Computed values

We ran r²SCAN on the (110) face of Sc₄Ru₂ZnAl (space group P4/mmm, #123) and found that its surface energy is 1.73 J/m2. When LiYZnAs₂ (space group P3m1, #156) is calculated with r²SCAN, the density is 5.11 g/cm³, the energy above competing phases is 33 meV/atom and the cohesive energy is 3.65 eV/atom. When the (011) face of Nd₃WCr₂B₁₂ (space group Cmmm, #65) is calculated with r²SCAN, the surface energy is 2.38 J/m2. We ran r²SCAN on Lu5In5Te8Se2 (space group R-3m) and found that its formation energy is -1.13 eV/atom. We ran r²SCAN on PdCuAl₃ (space group Cmcm, #63) (spin-orbit: if heavy) and found that its resistivity at 300 K of a square wire 8 nm wide in r2SCAN, with any correction for spin-orbit coupling is 22.2 μΩ cm. When Sc₂GaAl (space group Fm-3m, #225) (spin-orbit: if heavy) is calculated with phonons alone in r2SCAN, at 300 K, the phonon-limited resistivity at 300 K in r2SCAN, with any correction for spin-orbit coupling is 19.84 μΩ cm and the mean free path of electrons at 300 K in r2SCAN, with any correction for spin-orbit coupling is 10.3 nm. When Be2Si5N8 (space group P-42m) is calculated with HSE06, the theoretical band gap is 4.36 eV. We ran r²SCAN on PbGe₂O₆ (space group P321, #150) and found that its density is 7.77 g/cm³, its energy above competing phases is 27 meV/atom and its cohesive energy is 4.59 eV/atom.